β-ZrF$_4$ (100) facet, ligand transfer F* + HCl → Cl* + HF, which hands Cl to a top Zr atom (originally bonded to 6 F), simulation cell with a 1.54 nm² cross-section parallel to the surface by r2SCAN+rVV10 -> length of the newly formed Cl-Zr bond in the product 2.32 Å